{"formula": "rock-salt HfC", "sg": "Fm-3m", "case": "(110) surface, 8.1 Å film", "xc": "GGA-PBE", "electronic density of states near the Fermi level (within about 0.2 eV) [states/eV per atom]": 0.403}
{"formula": "Ta3CN2", "sg": "Amm2", "case": "(010) facet, slab thickness = 9.2 Å", "xc": "LDA", "electronic density of states near the Fermi level (within about 0.2 eV) [states/eV per atom]": 0.508}
{"formula": "Fe3Ga", "case": "(110) film, about 8 Å thick, with Ru for the outermost Fe", "xc": "GGA-PBE", "electronic density of states near the Fermi level (within about 0.2 eV) [states/eV per atom]": 0.986, "spin polarization near the Fermi level [%]": -1.09, "largest local magnetic moment (spin contribution) [μ_B]": 2.274}
{"formula": "LaIrGe3", "sg": "I4mm", "case": "(100) surface, 11.2 Å film", "xc": "PBE+rVV10L", "electronic density of states near the Fermi level (within about 0.2 eV) [states/eV per atom]": 0.373}